First-principles data

harmonic transition-state theory on optB88-vdW//rev-vdW-DF2 gives the reaction Ru(Me-amd)2(CO)2* → Ru(CH3NC(CH3)NCH2)(Me-amd)(CO)2* + H* on Ru(10-15) (Me-amd: N,N'-dimethylacetamidinate) (remark: the same calculation in rev-vdW-DF2 missed its lab check on barriers; DFT didn't follow the whole path) a log10 of the forward rate constant in s⁻¹ (200 °C) of 5.8, a log10 of the forward rate constant in s⁻¹ (300 °C) of 7.1, a log10 of the forward rate constant in s⁻¹ (400 °C) of 8.1, a log10 of the backward rate constant in s⁻¹ (300 °C, per site at unit coverages) of 2.7 and a log10 of the reaction probability per collision from the gas (300 °C) of 0.0. harmonic transition-state theory on r2SCAN+rVV10//rev-vdW-DF2 predicts that the Langmuir–Hinshelwood step N2H4* + Cl* → NH2NH* + HCl* on the (110) surface of Mo precovered with 5.3 Cl per nm² (in-plane cell area 1.12 nm²) (remark: the same calculation in rev-vdW-DF2 missed its lab check on clean surfaces' barriers; the layer rearranges into a higher form than its reference, and a lower one may exist) has a log10 of the forward rate constant in s⁻¹ (200 °C, per site at unit coverages) of -0.6, a log10 of the forward rate constant in s⁻¹ (300 °C, per site at unit coverages) of 1.9 and a log10 of the forward rate constant in s⁻¹ (400 °C, per site at unit coverages) of 3.7.